DFT results

| Crystal | System | Method | Remark | Harmonic frequency [cm-1] |
|---|---|---|---|---|
| (101) surface of α-cristobalite SiO$_{2}$ with 4.9 NH$_{2}$ groups per nm² | band of the N-H stretch of weakly hydrogen-bonded NH2 bonded to Hf and Si (one mode per cell) at the reacting site after the step N-H* + HfCl4 → N-HfCl3* + HCl, cell area 1.6 nm² | GGA-PBEsol | such values missed their lab check in r2SCAN+rVV10; one of several forms of this termination; the product may have lower forms | 3263 |